{"formula": "cobalt chloride (CoCl₂)", "case": "atomically thin sheet, -0.75% uniaxial strain along the shortest lattice vector", "xc": "r2SCAN", "remark": "without LO-TO splitting", "highest phonon wavenumber at q = 0 (without LO–TO splitting) [cm^-1]": 267}
{"formula": "lead mercury bromide (PbHgBr₄)", "case": "atomically thin sheet, constrained to the CdHgBr₄ lattice", "xc": "HSE06@PBE", "electron affinity [eV]": 4.31}
{"formula": "tungsten molybdenum rhenium sulfide (WMo₂ReS₈)", "sg": "P3m1", "case": "-1% (0001) biaxial strain", "xc": "optB88-vdW", "mean density of states in a window of roughly ±0.4 eV centred on E_F [states/eV per atom]": 0.245, "maximum site-projected spin moment [μ_B]": 0.002}
{"formula": "ordered Mg₀.₃₇₅Cd₀.₅Hg₀.₁₂₅Se", "sg": "Pm", "case": "+2% (010) biaxial strain", "xc": "LDA", "unit-cell edge length a [Å]": 7.431, "lattice constant b [Å]": 4.139, "c-axis lattice parameter [Å]": 14.02, "mass per unit volume [g/cm3]": 5.219, "average nearest-neighbor distance [Å]": 2.582, "shortest Se–X distance (X in the first shell) [Å]": 2.557}